When InGaAl2S5O [P1, no. 1] is calculated with SevenNet-l3i5 (machine-learned potential), the V/N is 20 A^3/atom.